Calculated properties

We ran rev-vdW-DF2 on the sublimation Al2(C17H32N3)2(OMe)2(Me)2(s) → Al2(C17H32N3)2(OMe)2(Me)2(g) (C17H32N3 has SMILES CCN(CC)C(=NC1CCCCC1)[N-]C1CCCCC1) (molecular crystal, space group C2/c, 2 formula units per primitive cell) (remark: this method missed its lab check on differences between like compounds; probably too high, as the crystal has no thermal expansion or disorder) and found that its entropy change from crystal to vapour at 298 K and a pressure of 1 bar is 316 J/(mol K).

When the sublimation In2(C8H18As)2(Et)4(s) → In2(C8H18As)2(Et)4(g) (C8H18As has SMILES CC(C)(C)[As-]C(C)(C)C) (molecular crystal, space group P2/c, 2 formula units per primitive cell) is calculated with rev-vdW-DF2 (remark: this method missed its lab check on differences between like compounds; probably too high, as the crystal has no thermal expansion or disorder), the entropy change from crystal to vapour at 298 K and a pressure of 1 bar is 262 J/(mol K).

We ran rev-vdW-DF2 on solid Fe2(C4H8Se2)(CO)6 (C4H8Se2 has SMILES CC(C[Se-])C[Se-]) (molecular crystal, space group Pnma, 4 formula units per primitive cell) (remark: this method missed its lab check on differences between like compounds; probably too high, as the crystal has no thermal expansion or disorder) and found that its entropy change from crystal to vapour at 298 K and a pressure of 1 bar is 225 J/(mol K).

When solid Tl(acac) (molecular crystal, space group Iba2, 4 formula units per primitive cell) is calculated with rev-vdW-DF2 (remark: this method missed its lab check on differences between like compounds; probably too high, as the crystal has no thermal expansion or disorder), the entropy change from crystal to vapour at 298 K and a pressure of 1 bar is 196 J/(mol K).

When solid Gd(C5HMe4)3 (C5HMe4 has SMILES Cc1c(C)c(C)[cH-]c1C) (molecular crystal, space group R-3, 2 formula units per primitive cell, hypothetical packing copied from the Y analogue) is calculated with rev-vdW-DF2 (remark: this method missed its lab check on differences between like compounds; probably too high, as the crystal has no thermal expansion or disorder), the entropy change from crystal to vapour at 298 K and a pressure of 1 bar is 237 J/(mol K).

When the sublimation Li2(hmds)2(C4H10O)2(s) → Li2(hmds)2(C4H10O)2(g) (C4H10O has SMILES CCOCC) (molecular crystal, space group P-4n2, 2 formula units per primitive cell) is calculated with rev-vdW-DF2 (remark: this method missed its lab check on differences between like compounds; probably too high, as the crystal has no thermal expansion or disorder; a very soft mode may overstate the entropy and pressure), the entropy change from crystal to vapour at 298 K and a pressure of 1 bar is 257 J/(mol K).

When the sublimation Fe2(StBu)2(NO)4(s) → Fe2(StBu)2(NO)4(g) (molecular crystal, space group C2/m, 1 formula unit per primitive cell) is calculated with rev-vdW-DF2 (remark: this method missed its lab check on differences between like compounds; probably too high, as the crystal has no thermal expansion or disorder), the entropy change from crystal to vapour at 298 K and a pressure of 1 bar is 249 J/(mol K).